When durangite (NaAlAsO4F) is calculated with r2SCAN+rVV10, the net moment is 0.00 μB per atom. When Pb2Li2S3 (R-3m, No. 166) is calculated with HSE06+D3, the net moment is 0.00 μB per atom.